Calculated properties

HSE06 gives AlB2-type LuB2 (space group P6/mmm) a second-order elastic constant C33 of 376.2 GPa, a second-order elastic constant C44 of 185.6 GPa, a Poisson's ratio from the Hill-averaged bulk and shear moduli of 0.119, a longitudinal wave velocity of the polycrystalline aggregate of 6.667 km s⁻¹, a transverse elastic wave velocity in the polycrystal of 4.385 km s⁻¹ and a Debye temperature (elastic) of 638.9 K. PBEsol predicts that Al1 Nb1 W2 (space group No. 123) has a second-order elastic constant C33 of 251.2 GPa, a second-order elastic constant C44 of 144.6 GPa, a Poisson's ratio from the Hill-averaged bulk and shear moduli of 0.348, a longitudinal wave velocity of the polycrystalline aggregate of 5.061 km s⁻¹, a transverse elastic wave velocity in the polycrystal of 2.441 km s⁻¹ and a Debye temperature (elastic) of 325.5 K. LDA predicts that ordered Ta0.5Nb0.5S2 (space group No. 160) (superlattice with 1/1 periodicity) has a second-order elastic constant C33 of 67.78 GPa, a second-order elastic constant C44 of 21.47 GPa and a Poisson's ratio from the Hill-averaged bulk and shear moduli of 0.210. LDA predicts that Bi1 I1 Se1 (space group No. 186) has a second-order elastic constant C33 of 39.80 GPa, a second-order elastic constant C44 of 15.63 GPa and a Poisson's ratio from the Hill-averaged bulk and shear moduli of 0.285. PBEsol predicts that PdPtAuZn (space group P4/mmm) (1 + 1 superlattice) has a second-order elastic constant C33 of 226.7 GPa, a second-order elastic constant C44 of 80.86 GPa, a Poisson's ratio from the Hill-averaged bulk and shear moduli of 0.381, a longitudinal wave velocity of the polycrystalline aggregate of 4.082 km s⁻¹, a transverse elastic wave velocity in the polycrystal of 1.788 km s⁻¹ and a Debye temperature (elastic) of 244.0 K. PBEsol predicts that Co1 Ir2 Mo1 (space group No. 123) has a second-order elastic constant C33 of 535.1 GPa, a second-order elastic constant C44 of 211.5 GPa, a largest normal-mode wavenumber at the simulation cell's Brillouin-zone center of 205.5 1/cm, a Poisson's ratio from the Hill-averaged bulk and shear moduli of 0.262, a longitudinal wave velocity of the polycrystalline aggregate of 5.949 km s⁻¹ and a transverse elastic wave velocity in the polycrystal of 3.381 km s⁻¹. r2SCAN predicts that Bi2 Hf1 (space group No. 129) has a second-order elastic constant C33 of 152.6 GPa, a second-order elastic constant C44 of 26.30 GPa, a Poisson's ratio from the Hill-averaged bulk and shear moduli of 0.312, a longitudinal wave velocity of the polycrystalline aggregate of 3.197 km s⁻¹, a transverse elastic wave velocity in the polycrystal of 1.672 km s⁻¹ and a Debye temperature (elastic) of 185.5 K. PBEsol predicts that Bi2 In1 Sr1 (space group No. 123) has a second-order elastic constant C33 of 58.94 GPa, a second-order elastic constant C44 of 24.26 GPa, a Poisson's ratio from the Hill-averaged bulk and shear moduli of 0.297, a longitudinal wave velocity of the polycrystalline aggregate of 2.840 km s⁻¹, a transverse elastic wave velocity in the polycrystal of 1.526 km s⁻¹ and a Debye temperature (elastic) of 163.3 K. PBEsol predicts that Ag1 In2 Ni1 (space group No. 187) has a second-order elastic constant C33 of 168.6 GPa, a second-order elastic constant C44 of 33.17 GPa, a largest normal-mode wavenumber at the simulation cell's Brillouin-zone center of 220.8 1/cm, a Poisson's ratio from the Hill-averaged bulk and shear moduli of 0.400, a longitudinal wave velocity of the polycrystalline aggregate of 3.562 km s⁻¹ and a transverse elastic wave velocity in the polycrystal of 1.454 km s⁻¹. PBEsol predicts that Ti4WRu3 (space group P4/mmm) has a second-order elastic constant C33 of 388.6 GPa, a second-order elastic constant C44 of 90.29 GPa, a Poisson's ratio from the Hill-averaged bulk and shear moduli of 0.304, a longitudinal wave velocity of the polycrystalline aggregate of 6.099 km s⁻¹, a transverse elastic wave velocity in the polycrystal of 3.234 km s⁻¹ and a Debye temperature (elastic) of 441.4 K. PBEsol predicts that MgSc2O (space group R-3m) has a second-order elastic constant C33 of 150.4 GPa, a second-order elastic constant C44 of 30.08 GPa, a Poisson's ratio from the Hill-averaged bulk and shear moduli of 0.278, a longitudinal wave velocity of the polycrystalline aggregate of 6.530 km s⁻¹, a transverse elastic wave velocity in the polycrystal of 3.622 km s⁻¹ and a Debye temperature (elastic) of 468.5 K. PBEsol gives Rh1 Ta1 (space group No. 123) a second-order elastic constant C33 of 429.1 GPa, a second-order elastic constant C44 of 123.0 GPa, a Poisson's ratio from the Hill-averaged bulk and shear moduli of 0.339, a longitudinal wave velocity of the polycrystalline aggregate of 5.038 km s⁻¹, a transverse elastic wave velocity in the polycrystal of 2.485 km s⁻¹ and a Debye temperature (elastic) of 334.0 K. Experiment gives HfB2 (P6/mmm) a Poisson's ratio of 0.12 (298 K) and a Debye temperature of 499 K (calorimetric, low-temperature heat capacity). optB88-vdW gives AlB2-type HfB2 (space group No. 191) a second-order elastic constant C33 of 444.2 GPa, a second-order elastic constant C44 of 254.8 GPa, a Poisson's ratio from the Hill-averaged bulk and shear moduli of 0.143, a longitudinal wave velocity of the polycrystalline aggregate of 7.148 km s⁻¹, a transverse elastic wave velocity in the polycrystal of 4.615 km s⁻¹ and a Debye temperature (elastic) of 700.8 K. rVV10 gives Se4 W1 Zr1 (space group No. 160) (superlattice with 1/1 periodicity) a second-order elastic constant C33 of 49.84 GPa, a second-order elastic constant C44 of 10.11 GPa and a Poisson's ratio from the Hill-averaged bulk and shear moduli of 0.290. As measured, Al (Fm-3m) has a Poisson's ratio of 0.34 (pure, soft), a longitudinal speed of sound of 6.36 km/s (298 K), a transverse speed of sound of 3080 m/s (mean value) and a Debye temperature of 398 K (calorimetric, fitted to heat capacity curve). LDA predicts that hcp Al (space group P63/mmc) has a second-order elastic constant C33 of 124.2 GPa, a second-order elastic constant C44 of 13.66 GPa, a Poisson's ratio from the Hill-averaged bulk and shear moduli of 0.373, a longitudinal wave velocity of the polycrystalline aggregate of 6.273 km s⁻¹, a transverse elastic wave velocity in the polycrystal of 2.820 km s⁻¹ and a Debye temperature (elastic) of 375.4 K. Measurements on Au (Fm-3m) find a transverse speed of sound of 1200 m/s (293 K, hard-drawn). Measurements on Au (phase not stated) find a Poisson's ratio of 0.42 (298 K, 99.8% purity), a longitudinal speed of sound of 3.24 km/s (bulk (plate) velocity) and a Debye temperature of 165 K (value at absolute zero). PBEsol gives hcp Au a second-order elastic constant C33 of 230.3 GPa, a second-order elastic constant C44 of 23.90 GPa, a Poisson's ratio from the Hill-averaged bulk and shear moduli of 0.418, a longitudinal wave velocity of the polycrystalline aggregate of 3.330 km s⁻¹, a transverse elastic wave velocity in the polycrystal of 1.247 km s⁻¹ and a Debye temperature (elastic) of 163.8 K.